We ran PET-MAD-S 1.6+D3(BJ) (machine-learned potential) on AgLuSr2F8 in I4/mmm and found that its formation energy per atom is -3.82 eV/atom.
We ran PBEsol+D3 on Cd3MgSe2Te2 in Cmm2 and found that its formation energy per atom is -0.49 eV/atom.